First-principles data

1. Si, Au_Si–Sb_Si complex, charge 0, spin 1, about C3v symmetry, nucleus: Si with 4 Si at 2.36 Å, 7.69 Å from the atom with the most spin, mean of 6 alike: r²SCAN on HSE06 geometries (remark: the ground state is unsure; the isotropic part lacks core polarization) isotropic ²⁹Si hyperfine coupling a -4.74 MHz, axial ²⁹Si hyperfine coupling b (A∥ = a + 2b) -1.03 MHz